When NiAs-type TiSe(11$\bar{2}$0) surface (d$_{slab}$ = 6.7 Å) is calculated with r2SCAN+SOC, the density of states within about 0.2 eV of the Fermi level is 0.658 states/eV per atom.
We ran SevenNet-0 (machine-learned potential) on triclinic Zr$_{4}$ZnCdO [P$\bar{1}$] (remark: doubtful: it relaxed to a cell whose proportions differ from the given one's by over 8%) and found that its bulk modulus is 73 GPa.
We ran hybrid DFT (HSE06) on a Ni$_{\mathrm{Ge}}$ center in hexagonal Bi$_{2}$Ge$_{3}$O$_{9}$ [P6$_{3}$/m] (substitution level 1/6) and found that its computed widest gap near the Fermi level is 1.549 eV, its computed gap between filled and empty levels is 1.079 eV, its net spin moment of the cell is 4 μB and its largest spin moment on one atom is 2.145 μB.
When Pt3Pd3Ge2Si [P-6] is calculated with DFT-PBEsol, the formation energy is -0.6 eV per atom.
We ran PET-MAD-S 1.6 (machine-learned potential) on tetragonal CaZnGa$_{3}$ [I4mm] and found that its formation energy is -0.4 eV per atom.
When orthorhombic Ru$_{3}$Ga$_{2}$Al [Cmmm] is calculated with DFT-PBEsol, the volume is 13 Å³ per atom.
We ran DFT (r2SCAN) on tetragonal Cs$_{2}$CaI$_{2}$Cl$_{2}$ [I4/mmm] (remark: doubtful: two programs disagree under PBEsol) and found that its electron effective mass is 0.44 electron masses.
We ran DFT (r2SCAN) on a Ga$_{\mathrm{Mg}}^{0}$ center (next to 1 Ga, 10 Mg and 1 Mn) in hexagonal Mg$_{14}$MnGa [P$\bar{6}$m2] (48-atom supercell) (remark: doubtful) and found that its net spin moment of the cell is 11.67 μB.